Computed values

Hf5Si3 [I4/mcm] was studied in r2SCAN meta-GGA, where its shear modulus equals 86 GPa and its Young's modulus equals 216 GPa.